crystal; space group; system; theory; formation energy [eV]
3C-SiC; F-43m; neutral Li interstitial (Li_i), 54-atom supercell, Si-rich conditions; PET-OMat-S (machine-learned potential); 1.0
ReRu3; P63/mmc; neutral Re vacancy, 24-atom cell, Re-rich; PET-OMAD-S (machine-learned potential); 3.6